Computed values

| crystal | system | functional | remark | QCC C_Q for In-115 [MHz] |
|---|---|---|---|---|
| amorphous InGaZnO4 (cooled at 270 K/ps) | In atom (bonded to 6 O at 2.02 to 2.30 Å), defect-free, quenched sample 3 | HSE06 on r2SCAN geometries | such values missed their lab check, which had only other elements; a learned potential made the glass; the sign means little, as η is near 1 | 302 |